Formula; Symmetry; System; experiment; Method; Remark; Result
MoGeSi; I4mm; (110) surface, 6.9 Å film; -; PBEsol; -; specific surface energy 2.16 J/m²
Hf2S2SeTe; Pm; two-dimensional structure, 1 monolayer; -; rev-vdW-DF2; doubtful; density of states N(E) averaged over approximately E_F ± 0.2 eV 0.092 states/eV per atom
TiSn3S8; R-3m; -; -; SCAN; -; "calculated widest band gap in the vicinity of the Fermi level 0.857 eV; calculated occupied-unoccupied gap 0.857 eV"
Al2O3; R3m; neutral Al vacancy (6-fold site), 35-atom cell; undoped Al2O3 (phase not stated): band gap 8.8 eV; PBEsol; -; "calculated widest band gap in the vicinity of the Fermi level 3.908 eV; calculated occupied-unoccupied gap 0.000 eV"
YHfZr2; Pmm2; -; -; AM05; -; calculated band gap 0.00 eV
Li2Pd4ZnSn; R-3m; neutral Pd-on-Zn antisite, 32-atom cell, from the pure elements; -; SevenNet-0 (machine-learned potential); -; E_f 1.25 eV
RuRh; R-3m; -; -; PBEsol; -; "unit-cell parameter a 2.663 Å; c-axis length 13.11 Å; theoretical density 12.62 g cm⁻³; average nearest-neighbor distance 2.663 Å; minimum interatomic distance 2.663 Å"
PdPtF6; R-3; (11-20) facet, 7.9 Å slab; -; r²SCAN; doubtful: the gap is so narrow that the bands may be crossed or inverted; calculated band gap 0.10 eV
AlCu; Pmmn; -; AlCu (body-centered orthorhombic): density 5.13 g/cm³; PBE; -; "unit-cell parameter a 2.882 Å; unit-cell edge length b 3.691 Å; c-axis length 5.180 Å; theoretical density 5.457 g cm⁻³; average nearest-neighbor distance 2.539 Å; minimum interatomic distance 2.539 Å"
ilmenite-type NiTiO3; -; -; ordered moment 2.25 μB (ilmenite, for Ni); PBEsol+U; -; highest spin moment of any atom 1.711 Bohr magnetons
SnPtS4; C2/m; sheet, 3 layers; -; HSE06; -; calculated band gap 1.78 eV
SrBaPbF6; P3m1; -; -; PBEsol; doubtful; hole effective mass (harmonic mean over directions) 5.156 m0
TaNbN; P3m1; neutral Nb_Ta defect, 27-atom cell, μ_i = μ_i(pure element); -; PET-OMAD-S (machine-learned potential); -; E_f 0.03 eV
IrPtSi2; P21/m; Ag_Ir defect, substitution level 1/8; -; PBEsol; -; "unit-cell parameter a 5.437 Å; unit-cell edge length b 3.575 Å; c-axis length 6.012 Å; ⟨d_NN⟩ (dopant site, 10-fold coordination) 2.668 Å; volumetric strain based on volume per atom 0.645 %"
ordered Hg0.25Zn0.75S; Pm; neutral V_Zn defect (site 3 of 3), 32-atom supercell at +2% equibiaxial strain in (010) ({11-20} in the parent's Miller-Bravais indices), pure elements as reservoirs; -; optB88-vdW; -; E_f 3.74 eV
InGaAsSb; R3m; (11-20) surface, 6.5 Å film; -; PBEsol; -; E_vac − E_CBM 4.74 eV
BAs; -; (110) film, about 14 Å thick, with N for the outermost As; -; PBEsol; -; ionization potential (IP) 4.74 eV
ordered PbS0.5Se0.5; -; two-dimensional structure; -; LDA; doubtful; ionization potential (IP) 4.60 eV
cubic InAs; F-43m; -; -; PET-OMAD-S (machine-learned potential); -; highest Γ-point phonon frequency of the simulation cell 208.8 cm⁻¹
Fe5Ni; Cmmm; (010) surface, 18.1 Å film; -; PBE; -; "average nearest-neighbor distance 2.453 Å; vertical distance between the film's topmost and bottommost nuclei 16.02 Å; minimum interatomic distance 2.425 Å"
Pd2Ni3Ir3Si8; Cm; -; -; r²SCAN; -; "density of states N(E) averaged over approximately E_F ± 0.4 eV 0.261 states/eV per atom; PdNi3Si4–PdIr3Si4 mixing energy (Pm endmembers as reference) -8.551 meV per atom"
rutile VO2; -; (001) facet, 5.6 Å slab; VO2 (P21/c): work function 4.81 eV; PBEsol; -; work function 4.81 eV
GaBSb2; P-4m2; neutral Sb_Ga defect, 64 atoms/cell; -; r2SCAN+D3(BJ); doubtful; "net spin magnetisation per cell 0.214 Bohr magnetons; highest spin moment of any atom 0.011 Bohr magnetons"
In2Ga3As4Sb; Cm; (010) surface, 4.2 Å film; -; PBEsol; -; ionization potential (IP) 5.12 eV